| Formula | Symmetry | Case | Method | V/N [A^3/atom] |
|---|---|---|---|---|
| MnFe2Ni3 | P2/m | - | MEAM (force field) | 12 |
| ZnMg$_3$O$_4$ | Pm$\bar{3}$m | uniaxial strain ∥ [110]: +0.5% | PET-OMat-S (machine-learned potential) | 10 |
| GeSi2O6 | C2 | +2% uniaxial strain along [100] | rigid-ion Morse (force field) | 14 |
| AlCdTi$_4$C$_2$ | P$\bar{6}$m2 | +1.6% equibiaxial strain in (10$\bar{1}$0) | PET-OMAD-S (machine-learned potential) | 14 |
| wurtzite gallium antimonide | - | - | r²SCAN | 29 |
| GaIn$_3$Se$_4$ | I$\bar{4}$2m | - | PW91 | 28 |
| CoPt2NiSi4 | Pm | - | PBEsol | 13 |
| LaSbTe | P4/nmm | - | MACE-MPA-0 (machine-learned potential) | 32 |
| titanium orthosilicate (TiSiO$_4$) | P2 | uniaxial strain ∥ [010]: +2.25% | r²SCAN | 16 |
| Ga$_4$NP$_2$As | Amm2 | P = 8 GPa | PET-OMAD-S (machine-learned potential) | 17 |
| ZrRuN2 | P4/mmm | - | r²SCAN | 11 |
| Al7Ga2P3As6 | Cm | - | PBEsol | 22 |